Simulation summary

According to LAK on r2SCAN geometries, a Ga atom (bonded to 4 O at 1.83 to 1.86 Å) in amorphous InGaZnO4 (defect-free, quenched sample 5) (remark: such values missed their lab check; a learned potential made the glass) has a quadrupole coupling C_Q of ⁷¹Ga of -8.9 MHz.